Calculated properties

At the r2SCAN+U level, rhombohedral PtNiO$_{2}$ (space group #166) shows a V/N of 11 Å^3/atom.
According to a hydrogen-like model (on r2SCAN's band mass), Bi on Ti's site in MgTiN2 (space group R-3m) (remark: a hydrogen-like estimate) has a donor ionization energy ΔE$_{D}$ from the conduction band edge of 0.00 eV and a distance of the deepest charge transition level from the closer band edge of 0.00 eV.
At the DFT (r2SCAN) level, Nb4V2Si5 (space group Ibam) shows a V/N of 15 Å^3/atom.
According to r2SCAN+rVV10, monoclinic SnCdAg$_{2}$Se$_{2}$S$_{2}$ (space group #7) has a compression modulus of 54 GPa.
At the r2SCAN+rVV10 level, rhombohedral ordered AlSb$_{0.5}$P$_{0.5}$ (space group #160) shows a crystallographic density D$_{x}$ of 3.49 g/cc, an energy above the convex hull of competing phases of 90 meV per atom and a cohesive energy E$_{c}$ of 3.85 eV per atom.
According to r2SCAN+rVV10, a monoclinic NbIn$_{31}$Te$_{16}$Se$_{32}$(11$\bar{1}$) slab (space group #8) has a γ$_{surf}$ of 0.4 J/m^2.
According to DFT (r2SCAN), rocksalt cobalt(II) oxide has a modulus of elasticity in shear of 69 GPa and a Young's modulus (Y) of 185 GPa. In the lab, it shows a shear modulus of 69.5 GPa (rock salt, single crystal, 295 K, Hill average from single-crystal constants, ultrasonic pulse) and a Young's modulus of 170 GPa (before the drop near the Néel temperature).
According to r2SCAN+rVV10, triclinic U$_{3}$K$_{2}$Te$_{4}$O$_{18}$ (space group #2) has a modulus of elasticity in shear of 32 GPa and a Young's modulus (Y) of 79 GPa.
At the DFT (r2SCAN) level, cubic copper(I) oxide (space group #225) shows a crystallographic density D$_{x}$ of 7.20 g/cc, a cohesive energy E$_{c}$ of 3.48 eV per atom and a DOS(E$_{F}$) of 1.064 per eV per atom. In experiments on Cu2O (Pn-3m), the cohesive energy is 3.77 eV per atom (heats of formation). In experiments on Cu2O (cubic, Pn-3m), the density is 6 g/cm³.
According to hybrid DFT (HSE06), orthorhombic lithium thiocyanate (space group #62) has a calculated VBM–CBM gap of 4.7 eV.
According to DFT (r2SCAN), a triclinic calcium metaplumbate(101) slab (space group #2) has a γ$_{surf}$ of 0.9 J/m^2.
According to r2SCANh, monoclinic PaBi$_{3}$Y$_{12}$O$_{28}$ (space group #12) has a magnetic moment per atom of 0.0 μB/atom.
At the DFT (r2SCAN) level, cubic OsNbGe (space group #216) shows a V/N of 18 Å^3/atom.
At the r2SCAN+rVV10 level, orthorhombic Hg$_{2}$MgTe$_{2}$S (space group #36) shows a crystallographic density D$_{x}$ of 6.48 g/cc, an energy above the convex hull of competing phases of 137 meV per atom and a cohesive energy E$_{c}$ of 2.43 eV per atom.
At the DFT (r2SCAN) level, orthorhombic RuScP (space group #62) shows a modulus of elasticity in shear of 99 GPa and a Young's modulus (Y) of 253 GPa.
At the DFT (r2SCAN) level, Y2PtGe (space group P21/m) shows a formation energy per atom of -1.2 eV per atom.
According to vdW-DF-cx, monoclinic InAsTe$_{3}$ (space group #11) has a formation energy per atom of -0.1 eV per atom.
At the r2SCAN+U level, triclinic Ba$_{3}$CdCr$_{4}$P$_{8}$O$_{32}$ (space group #1) shows a crystallographic density D$_{x}$ of 3.96 g/cc and an energy above the convex hull of competing phases of 37 meV per atom.
At the r2SCAN+rVV10 level, tetragonal SnLaO (space group #129) shows a V/N of 23 Å^3/atom.
At the DFT (r2SCAN) level, an interstitial Cd atom (Cd$_{\mathrm{i}}$) in orthorhombic CuPd$_{3}$Ca$_{4}$ (space group #25) shows a Cd-induced change in net cell magnetic moment (one atom added) of 0.00 μB.
According to vdW-DF-cx, Pb2Bi2Se5 (space group P-3m1) (remark: without spin-orbit coupling) has a calculated VBM–CBM gap of 0.3 eV.
At the DFT (r2SCAN) level, Ti16Sn3WO40 (space group P1) shows a crystallographic density D$_{x}$ of 5.01 g/cc, an energy above the convex hull of competing phases of 36 meV per atom, a cohesive energy E$_{c}$ of 6.45 eV per atom and a DOS(E$_{F}$) of 0.12 per eV per atom.
According to DFT (r2SCAN), the (101) surface of Cu16Zn8Ge7SiS32 (space group P-42m) has a γ$_{surf}$ of 0.6 J/m^2.
According to DFT (r2SCAN), wurtz-stannite CdAg$_{2}$SiS$_{4}$ has a formation energy per atom of -0.6 eV per atom.
At the r2SCANh level, Lu16O15Se8S (space group Cm) shows a calculated VBM–CBM gap of 3.2 eV.
At the DFT (r2SCAN) level, a trigonal PdSrTeO$_{6}$(11$\bar{2}$1) slab (space group #149) shows a γ$_{surf}$ of 1.3 J/m^2.
At the DFT (r2SCAN) level, LaMgAuP2 (space group P3m1) shows a magnetic moment per atom of 0.0 μB/atom.
At the DFT (r2SCAN) level, SnNb2O6 (space group Pnma) shows a magnetic moment per atom of 0.0 μB/atom.
According to r2SCAN+rVV10, HfSiO4 (space group I41/amd) has a compression modulus of 243 GPa.
According to DFT (r2SCAN), an orthorhombic SnNiLiO$_{4}$(101) slab (space group #74) has a γ$_{surf}$ of 1.0 J/m^2.
According to DFT (r2SCAN), tetragonal TiSc$_{4}$N$_{4}$ (space group #87) has a V/N of 12 Å^3/atom.
According to DFT (r2SCAN), L21 SnMnRh$_{2}$ has a modulus of elasticity in shear of 69 GPa and a Young's modulus (Y) of 185 GPa.